At the r²SCAN level, a Ge-for-As substitution in aluminum arsenide (charge +1, 2 unpaired electrons) (remark: rough, as its electronic state depends on the k-points) shows a Ge displacement from the ideal lattice site of 0.06 Å.